| Formula | Space group | System | Theory | Remark | ¹¹B Fermi contact term A_iso [MHz] | b(¹¹B) (A∥ = a + 2b) [MHz] |
|---|---|---|---|---|---|---|
| h-BN | P63/mmc | B on N's site next to Mg on B's site, at the measured lattice, charge +2, spin 1/2, about Cs symmetry, nucleus: B with 3 N at 1.53 to 1.62 Å, part of the defect and with the most spin | hybrid DFT (HSE06) | in a test radical the isotropic part was over 25% off the all-electron value | 171 | 30.2 |